Simulation summary

| compound | space group | theory | formation enthalpy [eV atom⁻¹] | lab value |
|---|---|---|---|---|
| Mg3N2 | R-3c | r²SCAN | -0.87 | Mg3N2 (Ia-3): formation enthalpy -461.2 kJ/mol (298 K) |